{"compound": "InAl3As4", "space_group": "P-43m", "system": "Pd on Al's site, an ordered alloy", "method": "DFT-r2SCAN", "remark": "this charge state isn't settled", "nearest-neighbor Pd-As distance (charge state -1) [angstrom]": 2.48, "Pd displacement from the ideal lattice site, charge state -1 [angstrom]": 0.05}
{"compound": "Al8SbAs7", "space_group": "F-43m, no. 216", "system": "Pd-on-Al substitution (Pd(Al)), ordered alloy, 16e, local environment 3As+1Sb, average bond 2.49 Å", "method": "DD-RSH-CAM", "nearest-neighbor Pd-As distance (charge state -2) [angstrom]": 2.45, "Pd displacement from the ideal lattice site, charge state -2 [angstrom]": 0.28}